{"formula": "bare C54-TiSi2(001)", "case": "C atom (bonded to 3 H and O) of intact adsorbed MeOH, coverage 0.64 per nm²", "xc": "PBEsol ΔSCF on r²SCAN+rVV10 geometries", "remark": "not checked against measurements; the thin slab distorts; the surface is metastable, as it has a lower form", "core-level C 1s binding-energy shift (relative to C bonded to 3 H and O in gaseous MeOH, after adding the adsorbate-free surface's work function) [eV]": -1.43}
{"formula": "rutile tin(IV) oxide", "case": "antimony at the tin position", "xc": "DD-RSH-CAM", "remark": "a further charge may be stable; this method missed its lab check", "highest stable charge [e]": 1, "lowest stable charge [e]": 0.00}
{"formula": "ligand-exchange pathway from RuCl₂(CO)₃ + AlH₃ to RuHCl(CO)₃ + AlH₂Cl in the gas phase", "xc": "PBE0-D3(BJ)//ωB97X-D3(BJ)", "remark": "not checked against measurements", "transition-state enthalpy at 298 K (relative to the separated reactants, singlet path, step 2 of 2) [kJ/mol]": -235.3}
{"formula": "N(CH₃)₂ on F-precovered Ir(111) (9.7 F/nm²)", "case": "1.03 nm² cell", "xc": "rev-vdW-DF2", "shortest bond from adsorbate N to surface Ir [Å]": 2.12, "longest C-H bond length within the adsorbate [Å]": 1.14, "C-N bond length within the adsorbate [Å]": 1.47}
{"formula": "bare Ru(0001)", "case": "reaction Hf(NMe2)4 → C8H23HfN4* + H* (by C-H scission; Hf(NMe2)4 = tetrakis(dimethylamido)hafnium) at a full inhibitor layer of 1,2,4-triazole (bound by triazole → C2H3N3*; 3.8 per nm²), less one molecule per cell,, 1.57 nm² cell, gas at 10 Pa", "xc": "transition-state theory on r²SCAN+rVV10", "remark": "not checked against measurements; an unconfirmed saddle; with estimated vibrations", "log10 of the prefactor of the reaction from the adsorbed state in s⁻¹ (250 °C)": 8.6, "log10 of the rate constant of the reaction from the adsorbed state in s⁻¹ (250 °C)": 6.4}
{"formula": "lone chromium atom on a free-standing one-layer 1T-SnS₂ membrane with one missing S atom in the top face", "case": "where it lands from above", "xc": "r²SCAN+rVV10", "remark": "this method missed its lab check", "height above the sheet's mid-plane [Å]": 0.87}
{"formula": "gaseous SnEt2", "case": "name: diethyltin", "xc": "r²SCAN-D4//ωB97X-D3(BJ)", "remark": "not checked against measurements", "vertical ionization energy [eV]": 7.55, "adiabatic ionization energy [eV]": 7.22, "vertical electron affinity [eV]": 0.87, "adiabatic electron affinity [eV]": 0.98, "anion vertical detachment energy [eV]": 1.01}
{"formula": "amorphous HfO₂ film surface with an areal OH density of 6.7/nm²", "case": "reaction O-[C3H9Si]* + MoCl5 → O-MoCl4* + [C3H9Si]Cl at a full inhibitor layer of (dimethylamino)trimethylsilane (bound by SiMe3(NMe2) + H* → SiC3H9* + C2H7N; 2.5 per nm²), 1.19 nm² cell", "xc": "rev-vdW-DF2//r²SCAN+rVV10", "remark": "not checked against measurements; an unconfirmed saddle; one patch of a glass that a learned potential made; other bonds change too", "transition-state energy (relative to the separated reactants) [eV]": 0.84, "activation barrier (from the adsorbed state) [eV]": 1.45}